Calculated properties

otherwise H-covered Si(001)-2×1, gain peak (mostly the Ge-H stretch of GeH bonded to Ge and two Si) in the infrared difference spectrum (after less before, reacting groups only, field normal to the surface, 20 cm-1 line width) of the step SnH4(g) → SnH3* + H* (at the two atoms of one dimer (bare Ge and bare Ge)), 2.4 nm² cell
functional: r²SCAN+rVV10
remark: not checked against measurements; this method's intensities are noisy on Si and Ge, and weak ones by twofold or more; the product may have lower forms
per-cell gain in infrared absorption intensity, given as that of one equally tall line: 20 km/mol

α-cristobalite SiO2(101) with 4.9 single silanols per nm², gain peak (mostly the Si-H stretch of SiH2 bonded to two O; the lower in wavenumber of 2 such) in the infrared difference spectrum (after less before, reacting groups only, field normal to the surface, 20 cm-1 line width) of the step O-SiH2I* + H2O → O-SiH2(OH)* + HI (earlier: SiH2I2 binds at O-H and loses I as HI), 1.6 nm² cell
functional: r²SCAN+rVV10
remark: not checked against measurements; the product may have lower forms
per-cell gain in infrared absorption intensity, given as that of one equally tall line: 27 km/mol

β-Si₃N₄(0001) functionalized with NH₂ at 6.0/nm² and NH at 6.0/nm², gain peak (mostly the C-H stretch of CH3 bonded to N) in the infrared difference spectrum (after less before, reacting groups only, field normal to the surface, 20 cm-1 line width) of the step N-H* + SiMe2(NMe2)2 → N-SiMe(NMe2)2* + CH4, A_cell = 1.5 nm²
functional: r²SCAN+rVV10
remark: not checked against measurements; the product may have lower forms
per-cell gain in infrared absorption intensity, given as that of one equally tall line: 120 km/mol

Ge(110) slab with H atoms on the remaining surface sites, gain peak (mostly the symmetric C-H stretch of CH3 bonded to Si) in the infrared difference spectrum (after less before, reacting groups only, field normal to the surface, 20 cm-1 line width) of the step SiH3CH3(g) → SiH2CH3* + H* (at two bonded surface atoms (bare Ge and bare Ge)), A_cell = 1.4 nm²
functional: r²SCAN+rVV10
remark: not checked against measurements; this method's intensities are noisy on Si and Ge, and weak ones by twofold or more; the product may have lower forms
per-cell gain in infrared absorption intensity, given as that of one equally tall line: 1.7 km/mol